DFT results

Crystal  Space group  Case  Method  Remark  Result
Ir_i in amorphous SiO2  -  charge +3, Fermi level at the gap centre, ⟨lowest-energy site⟩ averaged over the simulation cells  PBEsol on r2SCAN geometries  not checked against measurements; a learned potential made the glass  solution energy relative to bulk Ir 11.30 eV; incorporation energy relative to an isolated Ir atom 2.92 eV
α-cristobalite SiO2(101) slab with single (Q3) silanols at a coverage of 4.9 nm⁻²  -  Cl atom (bonded to Al; accepting an H bond from O; one of 2 alike) of intact adsorbed AlCl3, surface concentration Γ = 0.61 nm⁻²  r2SCAN ΔSCF on r2SCAN+rVV10 geometries  not checked against measurements  Cl 2p3/2 core-electron binding energy shift (ΔCEBE) relative to Cl bound to Al in an isolated AlCl3 molecule -1.40 eV; Cl 2p3/2 XPS shift due to initial-state effects, relative to Al-bound Cl in AlCl3 vapor -0.66 eV; electronic relaxation part of the chlorine 2p3/2 XPS shift, referenced to Cl attached to Al in AlCl3 vapour -0.74 eV
the reaction Si(CH3)(OC(CH3)(CHC(CH3)(O)))* → SiOC(CH3)(CHC(CH3)(O))* + CH3* on Cu(111)  -  -  harmonic transition-state theory on rev-vdW-DF2  this method missed its lab check on barriers  log10 of the forward rate coefficient in s⁻¹ at 200 °C -2.1; log10 of the forward rate coefficient in s⁻¹ at 300 °C 0.6; log10 of the forward rate coefficient in s⁻¹ at 400 °C 2.5; log10(k_rev/s⁻¹) at 300 °C, per site at unit coverages 10.1
the 180° domain wall on (100) in tetragonal Pb0.833Ca0.167TiO3  -  one random arrangement of 180 sites  r2SCAN+rVV10  -  a (single domain) 3.849 angstrom; monodomain lattice parameter c 4.237 angstrom
Ag  Fm-3m  B_i center  r2SCAN meta-GGA  not checked against measurements  formation energy relative to the most stable B site 0.00 eV
gaseous IrBr(CO)3  -  name: bromotricarbonyliridium  ωB97X-D3(BJ)  -  max. bond angle C-Ir-C 175 °
single Cr atom on free-standing graphene with a four-atom hole made by removing one C and the three atoms bonded to it, whose 6 rim atoms each carry one H  -  -  rev-vdW-DF2 on r2SCAN+rVV10 geometries  not checked against measurements; a lower path may be missing; may not be converged; leaving the opening costs more  cross-layer diffusion barrier starting at the landing site 0.33 eV
the aqueous cleavage of the Sb-O bond of Sb(OH)2-OSb(OH)2 (a cluster model of the native oxide of a III-V compound of Sb) by OH⁻  -  3 further explicit waters, etchant at 1 mol/L, associative path  r2SCAN-D4/SMD//B3LYP-D4  this method missed its lab check  Δ‡G at 25 °C (greatest increase from the reactants or any preceding local minimum) 20.2 kJ/mol; lg(k/s⁻¹) per bond from Eyring theory at 25 °C and c(etchant) = 1 mol/L 9.3
clean TiN (100) facet  -  reaction [C4H9S]* + WCl5 → Cl* + [C4H9S]WCl4 at a full inhibitor layer of butanethiol (bound by BuSH → C4H9S* + ½ H2; 5.6 per nm²), less one molecule per cell,, 1.78 nm² supercell  rev-vdW-DF2//r2SCAN+rVV10  not checked against measurements; in the adsorbed product the ligand only bridges to the surface; other bonds change too; the reference layer relaxed to a lower form  reaction energy before product desorption, relative to the separated reactants -0.61 eV
Ta at the Σ17 (530)[001] symmetric tilt grain boundary in bcc Mo  -  substituting for Mo 3.6 Å from the boundary plane, one solute atom per 0.87 nm²  r2SCAN meta-GGA  this method missed its lab check  energy of the segregated solute minus that of the solute on a substitutional site in bulk Mo 0.17 eV
Co(CO)2(NO) + HCl → CoHCl(CO)2(NO) (gas phase, oxidative addition)  -  -  transition-state theory with Eckart tunneling on PBE0-D3(BJ)//ωB97X-D3(BJ)  the same calculation in ωB97M-V missed its lab check on rates; spin-contaminated; may be far slower at low pressure  log10 k at 100 °C (high-pressure limit, k in cm³ molecule⁻¹ s⁻¹) -15.7; log10 k at 200 °C (high-pressure limit, k in cm³ molecule⁻¹ s⁻¹) -15.2; log10 k at 300 °C (high-pressure limit, k in cm³ molecule⁻¹ s⁻¹) -14.8; log10 k at 400 °C (high-pressure limit, k in cm³ molecule⁻¹ s⁻¹) -14.5
bare (110) face of tungsten  -  reaction HfCp(NMe2)3 → C11H22HfN3* + H* (by C-H scission; HfCp(NMe2)3 = (cyclopentadienyl)tris(dimethylamido)hafnium) at a full inhibitor layer of bis(dimethylamino)dimethylsilane (bound by SiMe2(NMe2)2 → SiC4H12N* + C2H6N*; 1.3 per nm²), less one molecule per cell,, 1.48 nm² supercell  r2SCAN+rVV10  an unconfirmed saddle  dTS(C–H), reacting atoms 1.53 angstrom; dTS(H–W), reacting atoms 1.83 angstrom; dTS(C–W), reacting atoms 3.58 angstrom
the reaction AlH(acac)* → AlH* + acac* on Ru(0001)  -  acac: acetylacetonate  optB88-vdW//rev-vdW-DF2  the same calculation in rev-vdW-DF2 missed its lab check  transition-state energy relative to the adsorbed reactant 1.46 eV
a shorted capacitor of polar (Pca21) Hf0.5Zr0.5O2 (001) between Mo(110) electrodes  -  8 cation planes thick, ordered alloy, bcc Mo strained to fit the film, single domain, polarization counted from cubic fluorite, with Si in place of all the outermost cations at its top interface, polarized toward the top interface  LDA on r2SCAN+rVV10 geometries  not checked against measurements; an interface reacted  Δ(E_CBM − EF) at the top interface relative to the stoichiometric termination -0.51 eV
wurtzite GaN doped with 25% Yb on the cation sites  -  0 GPa, Ga36Yb12N48 quasirandom supercell, single configuration  r2SCAN+rVV10  -  average Born dynamical charge of Ga transverse to the c axis 2.69 e; Z*33(Ga), mean, with axis 3 along c 2.78 e; average Born dynamical charge of Yb transverse to the c axis 2.92 e; Z*33(Yb), mean, with axis 3 along c 3.28 e; average Born dynamical charge of N transverse to the c axis -2.75 e; Z*33(N), mean, with axis 3 along c -2.90 e
gaseous ZrCl3(NHtBu)  -  name: (tert-butylamido)trichlorozirconium  ωB97M-V//ωB97X-D3(BJ)  -  N(2p) character of the hole left by vertical ionisation 66 %; C(2p) character of the hole left by vertical ionisation 12 %; Zr(4d) character of the hole left by vertical ionisation 9 %; Cl(3p) character of the hole left by vertical ionisation 8 %; root-mean-square radius of the orbital emptied on vertical ionisation 1.8 angstrom
SiH3Cl/Si(100)-(2×1)-Cl (one Cl bonded to each dimer atom)  -  adsorbed without dissociation, 0.85/nm²  r2SCAN+rVV10  -  net QTAIM charge of the adsorbate 0.00 e; vacuum level shift upon adsorption 0.00 eV
substitutional Zr on the Ti site in amorphous TiN  -  avg. over sites  r2SCAN meta-GGA  not checked against measurements; a learned potential made the glass  substitution energy with bulk Zr and bulk Ti as reference states 0.00 eV
O interstitial in amorphous In-Zn-O (In:Zn = 1:5)  -  averaged over sites, Fermi level at EC, chemical potential from ½O2  r2SCAN meta-GGA  a learned potential made the glass; not checked against measurements, and a related check on crystals missed  formation energy in charge state 0 0.63 eV; formation energy in charge state -2 -0.45 eV
aqueous cleavage of the Si-C bond of Si(OH)3-CH2SiH3 (a cluster model of SiC or SiCO) by OH⁻ with N(CH3)4⁺  -  3 extra explicit H2O, [preassociated etchant] = 1 M, associative mechanism  ωB97M-V/SMD//B3LYP-D4  this method missed its lab check  Gibbs free energy of association of the separated reactants into the reactant complex at 25 °C -15.2 kJ/mol; free energy of the Si–O bond-forming transition state TS1 relative to the isolated reactants at 25 °C 44.8 kJ/mol; ΔGIM relative to the sum of the isolated reactants (adduct intermediate, T = 25 °C) 18.4 kJ/mol; Gibbs free energy of TS2 (Si–C bond cleavage with H transfer) relative to the separated reactants at 25 °C 89.1 kJ/mol; Gibbs energy ΔG of the post-reactive complex relative to the reactants at infinite separation (25 °C) -96.8 kJ/mol
electron-induced dipolar dissociation of gaseous HfH2F2 into F⁻ and HfH2F⁺  -  -  PBE0-D3(BJ)//ωB97X-D3(BJ)  not checked against measurements  0 K thermochemical limit for the reaction 11.33 eV
4H-SiC  -  Fe_i center, total spin moment of 0 μB in the +2 charge state and 1 μB in the +1 charge state, with a metastable structure in the +1 charge state  HISS  a lower electronic state was found; such values missed their lab check  Franck–Condon shift dFC in charge state +2, from the geometry of charge state +1 0.47 eV; Huang-Rhys parameter for charge state +2, from the relaxed geometry of charge state +1 6.3; effective vibrational energy ħΩ of the charge +2 state along the +2/+1 configuration coordinate 68 meV; Franck–Condon shift dFC in charge state +1, from the geometry of charge state +2 0.45 eV; Huang-Rhys parameter for charge state +1, from the relaxed geometry of charge state +2 6.2; effective vibrational energy ħΩ of the charge +1 state along the +2/+1 configuration coordinate 66 meV
intact N2 molecule in the interstitial space of amorphous In–Ga–Zn oxide (In/Ga/Zn = 2/1/3)  -  site beside a cavity, molecular N2 when q = 0, no metal–N bond at either end, n-type limit with EF at the CBM, vs. N2 gas  r2SCAN meta-GGA  a learned potential made the glass; not checked against measurements; without dispersion; one site in one model  formation energy in charge state 0 0.54 eV
homogeneous gas reaction in which SiCl(CH3)3 and AlCl3 swap ligands to yield SiCl2(CH3)2 and Al(CH3)Cl2  -  -  ωB97X-D3(BJ)  -  entropy of activation at 298 K with respect to the free reactants (singlet channel, 1 bar standard state) -174.2 J/(mol K); ZPE correction to the singlet barrier height measured from the isolated reactants 3.1 kJ/mol